- monoclinic (P21/c) HfO2 with Gd on 6.25% of the cation sites and Nb on 6.25% of the cation sites, stress-free, one quasi-random Hf28Gd2Nb2O64 cell: r2SCAN (remark: not checked against measurements) shortest pseudocubic lattice parameter 5.129 Å, middle pseudocubic lattice parameter 5.199 Å, largest pseudocubic lattice parameter 5.310 Å
- single Pt atom on freestanding pristine monolayer 1H-MoSe2: RPBE on r2SCAN+rVV10 geometries (remark: not checked against measurements; the top is a crossing of two electronic states; assumes that the spin changes freely) ΔE‡ for passage through the sheet, relative to the landing site 2.69 eV